p(2×2)-reconstructed Si(100) slab (initially adsorbate-free, tilted dimers) with H added at a surface density of 1.7 nm⁻², recoil ejection of SiH from the surface, SiH recoiling as a unit along the outward normal, bound to the surface by 3 Si–Si bonds, its Si initially 1.38 Å below the uppermost atom, 1.18 nm² supercell at 0 K
functional: r²SCAN
remark: Bader's method divides the host's own bonds unreliably
Bader charge of the kicked Si (before the kick): 0.74 e
mean Bader charge of the Si bonded to it (before the kick): 0.17 e